Simulation summary

## Nb5Se2 (space group I4/mmm, no. 139), Sb at the Nb position (8-fold site), 1-in-25 replacement
rVV10 results
density of states within about 0.4 eV of the Fermi level: 0.769 states/eV per atom

## MgScIr2Ga2, thin (11-20)-oriented layer, ca. 9 Å thick
DFT (r2SCAN) results
calculated band gap: 0.00 eV

## Y3Sc2Sb3 (space group P63/mcm, no. 193), La at the Y position, 8.33% La substitution
OFR2 results
density of states within about 0.4 eV of the Fermi level: 0.828 states/eV per atom

## PaP2 (space group P4/nmm, no. 129), neutral P monovacancy (8-fold site), 24-atom simulation cell, P-rich chemical potentials
MACE-MPA-0 (machine-learned potential) results
formation energy: 1.61 eV

## TiPt2Ga (space group P63/mmc, no. 194), (10-10) face, 10.9 Å thick film
DFT (r2SCAN) results
mean distance to the nearest neighbour: 2.541 Å
distance between the film's outermost nuclei: 9.479 Å
shortest distance between two atoms: 2.485 Å

## BaMgPt2Zn (space group I-4m2, no. 119), neutral Mg monovacancy, 25-atom supercell, elemental reference states
DFT (PBEsol) results
formation energy: 1.99 eV

## U2RuC2 (space group I4/mmm), (001) surface, 18.5 Å film
PBEsol+SOC results
work function: 3.23 eV

## Ca3SiO4Br2 (space group P-1)
rVV10 results
remark: doubtful: it includes the strain energy of another functional's geometry
formation energy: -2.97 eV per atom

## TaNb2MoGe8 (space group Pm, no. 6), Ga at the Ge position (site 1 of 8), 1-in-16 replacement
hybrid DFT (HSE06) results
substitution energy: 0.67 eV

## NiSe (space group P42/mnm, no. 136), (101) face, 9.3 Å thick film
DFT (r2SCAN) results
surface energy: 0.63 J/m²

## Ti4VPd3 (space group P4/mmm, no. 123)
PET-OMat-S (machine-learned potential) results
remark: without LO-TO splitting
highest zone-center phonon frequency: 311 cm⁻¹

## In2Al2PSb3 (space group Cm), (010) surface, 8.7 Å film
DFT (PBEsol) results
surface energy: 0.54 J/m²

## rhombohedral BiFeO3, Se at the Fe position, 1-in-8 replacement
r²SCAN+rVV10 results
substitution energy: 4.75 eV

## K4ZnP2 (space group R-3m, no. 166)
DFT (LDA) results
calculated band gap: 0.86 eV

## Fe5Co2Pt2Ni (space group P4mm, no. 99), (110) face, 3.8 Å thick film
DFT (PBEsol) results
surface energy: 2.51 J/m²

## Hf4Co7Ge3Si3 (space group R3m, no. 160), neutral antisite Co on the Ge sublattice, 34-atom simulation cell
DFT (r2SCAN) results
remark: doubtful
spin polarisation near the Fermi level: 7.62 %
net spin moment of the cell: 3.002 μB
largest spin moment on one atom: 1.952 μB